PET-MAD-S 1.6 (machine-learned potential) gives MgHfRuAu (space group F-43m) (remark: without LO-TO splitting) a maximum zone-center phonon frequency (no LO-TO splitting) of 271 cm^-1.

PET-OMat-S (machine-learned potential) gives tetragonal CsBe₄P₃ (space group #123) (remark: without LO-TO splitting) a maximum zone-center phonon frequency (no LO-TO splitting) of 581 cm^-1.

HSEsol gives rhombohedral La₂PtAl₃ (space group #166) (at 1 GPa) (remark: without LO-TO splitting) a maximum zone-center phonon frequency (no LO-TO splitting) of 323 cm^-1.

AM05 predicts that half-Heusler TiIrSb (space group #216) (remark: without LO-TO splitting) has a maximum zone-center phonon frequency (no LO-TO splitting) of 230 cm^-1.

r2SCAN gives rhombohedral Ca₄N₂HBr (space group #166) (remark: without LO-TO splitting) a maximum zone-center phonon frequency (no LO-TO splitting) of 822 cm^-1.

MACE-MPA-0 (machine-learned potential) predicts that rhombohedral Mg₂Pb₃S₃Se₂ (space group #166) (+1% biaxial strain in the (10-10) plane) (remark: without LO-TO splitting) has a maximum zone-center phonon frequency (no LO-TO splitting) of 284 cm^-1.

LDA gives B2 CoGa (space group Pm-3m) (+2% biaxial strain in the (111) plane) (remark: without LO-TO splitting) a maximum zone-center phonon frequency (no LO-TO splitting) of 264 cm^-1.

PET-OMAD-S (machine-learned potential) predicts that trigonal Pt₃Cd₂Cu (space group #164) (remark: without LO-TO splitting) has a maximum zone-center phonon frequency (no LO-TO splitting) of 235 cm^-1.